Q: What does harmonic transition-state theory on optB88-vdW//rev-vdW-DF2 give for H$_{2}$(a) → 2 H(a) over Ru(0001) predosed with H to 7.9 atoms/nm² (in-plane cell area 1.02 nm²) (remark: the same calculation in rev-vdW-DF2 missed its lab check on clean surfaces' barriers)?
A: The log10(k$_{f}$/s⁻¹) at 200 °C is 12.3, the log10(k$_{f}$/s⁻¹) at 300 °C is 12.5, the log10(k$_{f}$/s⁻¹) at 400 °C is 12.7, the log₁₀(k_−1/s⁻¹), reverse step, per site with θ = 1 for each reacting adsorbate, T = 300 °C is 7.4 and the log10 of the unblocked reaction probability per gas-surface encounter at 300 °C (no blocking by the layer) is 0.0.

Q: What does harmonic transition-state theory on rev-vdW-DF2 give for the decomposition of surface-bound CH$_{2}$CHC to surface-bound CHCHC and hydrogen adatom on Rh(211) (remark: this method missed its lab check on barriers)?
A: The log10(k$_{f}$/s⁻¹) at 200 °C is 10.5, the log10(k$_{f}$/s⁻¹) at 300 °C is 11.0, the log10(k$_{f}$/s⁻¹) at 400 °C is 11.3 and the log₁₀(k_−1/s⁻¹), reverse step, per site with θ = 1 for each reacting adsorbate, T = 300 °C is 7.7.